| crystal | space group | case | method | remark | result | experiment |
|---|---|---|---|---|---|---|
| AlCu | P4/mmm | -1% biaxial strain in the (110) plane | DFT (PBE) | - | density of states within about 0.2 eV of the Fermi level 0.316 states/eV per atom; mean Fermi velocity 9.504 10⁵ m/s; energy relative to the unstrained cell 2.075 meV/atom; mean in-plane stress, positive in tension -2.623 GPa | - |
| Ba2TiNbO6 | P4/mmm | at 7.5 GPa | r2SCAN meta-GGA | - | density of states within about 0.2 eV of the Fermi level 0.189 states/eV per atom | - |
| NaLiNb2S6 | R32 | - | DFT (PBEsol) | - | density of states within about 0.2 eV of the Fermi level 0.120 states/eV per atom | - |
| Co3AlC | Pm-3m | on the lattice of Co3SnC | DFT (PBEsol) | - | density of states within about 0.2 eV of the Fermi level 0.628 states/eV per atom; largest spin moment on one atom 0.000 μB | - |
| Cu2CdSiO4 | P4mm | - | PBE+U | - | density of states within about 0.2 eV of the Fermi level 0.424 states/eV per atom | - |
| CaCd2AsBi | P3m1 | on the lattice of CaMg2AsBi | PW91 | - | density of states within about 0.2 eV of the Fermi level 0.046 states/eV per atom | - |
| ZrCo2 | Fd-3m | - | PW91 | - | density of states within about 0.2 eV of the Fermi level 1.217 states/eV per atom | - |
| V3Cr3Ga2 | Pmm2 | - | DFT (PBEsol) | - | density of states within about 0.2 eV of the Fermi level 1.040 states/eV per atom | - |
| RuCo3N | C2 | - | DFT (PBEsol) | - | density of states within about 0.2 eV of the Fermi level 1.291 states/eV per atom; spin polarisation near the Fermi level -52.24 %; largest spin moment on one atom 1.501 μB | - |
| SbNbAs2Br2 | P-6m2 | - | DFT-LDA | - | density of states within about 0.2 eV of the Fermi level 0.726 states/eV per atom | - |
| RuNi3Ge4 | Pm | +3.6% uniaxial strain along [001] | DFT (PBEsol) | - | density of states within about 0.2 eV of the Fermi level 0.289 states/eV per atom; energy relative to the unstrained cell 8.372 meV/atom; uniaxial stress, positive in tension 5.594 GPa | - |
| NbW | Cmmm | - | PW91 | - | density of states within about 0.2 eV of the Fermi level 0.597 states/eV per atom; mean Fermi velocity 7.824 10⁵ m/s | - |
| fluorite-type Al2Cu | Fm-3m | -3% biaxial strain in the (001) plane | DFT (PBE) | - | density of states within about 0.2 eV of the Fermi level 0.283 states/eV per atom; mean Fermi velocity 10.97 10⁵ m/s; energy relative to the unstrained cell 16.33 meV/atom; mean in-plane stress, positive in tension -5.353 GPa | - |
| TiNbCN | R3m | - | DFT (PBEsol) | - | density of states within about 0.2 eV of the Fermi level 0.337 states/eV per atom; mean Fermi velocity 6.406 10⁵ m/s; Drude plasma energy (mean over directions) 6.502 eV; Drude plasma energy (in the basal plane) 7.078 eV; Drude plasma energy (along c) 5.160 eV; resistivity times mean free path, ρλ (mean over directions) 8.470 10⁻¹⁶ Ω m² | - |
| IrAg2CuAl2 | P-4m2 | - | DFT (PBEsol) | - | density of states within about 0.2 eV of the Fermi level 0.343 states/eV per atom | - |
| HfTa3C2N2 | P3m1 | - | RPBE | - | density of states within about 0.2 eV of the Fermi level 0.432 states/eV per atom | - |
| PtCdS2 | P4/mmm | - | DFT (PBE) | - | density of states within about 0.2 eV of the Fermi level 0.320 states/eV per atom; mean Fermi velocity 8.690 10⁵ m/s; shear modulus (Hill average) 37.04 GPa; Young's modulus (Hill average) 99.02 GPa; elastic constant C11 157.6 GPa; elastic constant C12 106.6 GPa | - |
| Li3Ag3Sn2 | Pmm2 | -1% biaxial strain in the (001) plane | r2SCAN meta-GGA | - | density of states within about 0.2 eV of the Fermi level 0.253 states/eV per atom; energy relative to the unstrained cell 1.110 meV/atom; mean in-plane stress, positive in tension -0.992 GPa | - |
| HfNiGe | P4/nmm | - | TPSS | - | density of states within about 0.2 eV of the Fermi level 0.449 states/eV per atom | - |
| TiPtSe2Te2 | P-3m1 | at 2 GPa | r²SCAN+rVV10 | - | density of states within about 0.2 eV of the Fermi level 0.474 states/eV per atom; spin polarisation near the Fermi level 61.51 %; largest spin moment on one atom 0.341 μB | - |
| InAlSb2 | Cm | - | LDA (VWN) | - | density of states within about 0.2 eV of the Fermi level 0.444 states/eV per atom | - |
| Hf3V2N5 | Immm | - | MS2 | - | density of states within about 0.2 eV of the Fermi level 0.302 states/eV per atom; spin polarisation near the Fermi level 32.27 %; largest spin moment on one atom 1.909 μB | - |
| Ag2NiSn | Fm-3m | - | AM05 | - | density of states within about 0.2 eV of the Fermi level 0.495 states/eV per atom; mean Fermi velocity 6.620 10⁵ m/s | - |
| TiMoCo4 | F-43m | - | LDA (VWN) | - | density of states within about 0.2 eV of the Fermi level 1.736 states/eV per atom; largest spin moment on one atom 0.000 μB | - |
| CuIn3 | P4/mmm | on the lattice of AgIn3 | DFT (PBEsol) | doubtful | density of states within about 0.2 eV of the Fermi level 0.444 states/eV per atom | - |
| LiMg | P4/mmm | on the lattice of LiBi | DFT (PBE) | - | density of states within about 0.2 eV of the Fermi level 0.444 states/eV per atom; Drude plasma energy (mean over directions) 6.729 eV; Drude plasma energy (in the basal plane) 6.843 eV; Drude plasma energy (along c) 6.494 eV; resistivity times mean free path, ρλ (mean over directions) 10.81 10⁻¹⁶ Ω m²; resistivity times mean free path, ρλ (in the basal plane) 10.47 10⁻¹⁶ Ω m² | - |
| Fe4N | Pm-3m | -0.5% uniaxial strain along [001] | LDA (VWN) | - | density of states within about 0.2 eV of the Fermi level 1.102 states/eV per atom; spin polarisation near the Fermi level -18.86 %; largest spin moment on one atom 2.817 μB | unstrained Fe4N (perovskite type, Pm-3m): ordered moment = 2 μB (for Fe, Fe(f) site) |
| PdNiTe4 | P2/m | +3% biaxial strain in the (001) plane | MS2 | - | density of states within about 0.2 eV of the Fermi level 0.489 states/eV per atom | - |
| MoReS3Se | - | 2D form | r2SCAN meta-GGA | - | density of states within about 0.2 eV of the Fermi level 0.448 states/eV per atom | - |
| VTe2 | - | 2D form, on the lattice of TaTe2 | DFT (PBE) | doubtful | density of states within about 0.2 eV of the Fermi level 0.664 states/eV per atom; spin polarisation near the Fermi level 63.17 % | - |
| IrSi2 | Fm-3m | - | rSCAN | - | density of states within about 0.2 eV of the Fermi level 0.327 states/eV per atom; mean Fermi velocity 8.577 10⁵ m/s | - |
| Ge2Ga2Te5 | P-3m1 | - | r2SCAN meta-GGA | - | density of states within about 0.2 eV of the Fermi level 0.370 states/eV per atom | - |